Computed values

C atom replacing Si at the coincident-lattice interface between orthorhombic Pnma NiSi(010) and two graphene layers, one solute atom per 1.13 nm², matched at 4:21 surface cells, rotated by 12.6°, graphene strained by 2.4% and 1% by rev-vdW-DF2 (remark: the same calculation in r2SCAN missed its lab check; an idealized interface, with no sites tried inside the graphene; a lower, rearranged form isn't counted) → change in ideal work of separation per segregant atom, Rice-Wang thermodynamic model, segregant on the NiSi fracture surface (negative if embrittling) -0.08 eV
Si at the fcc Al Σ5 (210)[001] symmetric tilt GB, one solute atom per 0.89 nm² by r2SCAN (remark: only its sign was checked against measurements) → Rice-Wang ΔW_sep per solute, most favorable free-surface site on either side of the fracture (< 0 embrittling) -0.24 eV, work of separation with solute minus that without, per area (solute at the most stable site of either fracture surface) -0.04 J m⁻²